First-principles data

low-density non-crystalline InGaZnO$_{4}$ (mass density 5.53 g/cm³), Ga atom (neighbours O at 1.83, 1.87 and 1.88 Å; H at 1.66 Å; nearest metal Ga at 2.95 Å; 1.66 Å from the defect) at an O vacancy holding one H (charge 0; as H on metal; the missing O was bonded to 1 In, 1 Ga and 2 Zn; nearest metals Ga at 1.9 Å, Zn at 2.0 Å, In at 2.2 Å, Zn at 2.7 Å and Ga at 3.5 Å) by LAK on r²SCAN geometries (remark: not checked against measurements; a learned potential made the glass; it may ionize in a larger cell; the isotropic part lacks core polarization; this form is never the stable one in HSE06) -> isotropic average Tr(A)/3 of the ⁶⁹Ga hyperfine tensor 120 MHz, smallest-magnitude ⁶⁹Ga A-tensor principal value 114 MHz, gallium-69 principal hyperfine parameter A of intermediate magnitude 115 MHz, ⁶⁹Ga hyperfine coupling A$_{zz}$ (largest-magnitude principal value) 132 MHz